First-principles data

[PBE+D3(BJ)] MoSSe [P-6m2]: volume = 18.5 Å³ per atom